Simulation summary

CuAuSn (R-3m), on the lattice of CuInSn
functional: GGA-PBEsol
average nearest-neighbor distance: 2.662 Å
mean distance between the gold site and the 10 closest atoms: 2.931 Å

Lu$_{2}$Cr$_{2}$C$_{3}$ (C2/m, No. 12), +1.6% biaxial strain in the (100) plane, other dimensions held
functional: r²SCAN
average nearest-neighbor distance: 2.067 Å
minimum first-shell distance around Lu: 2.410 Å
longest Lu–neighbour distance in the first coordination sphere: 2.577 Å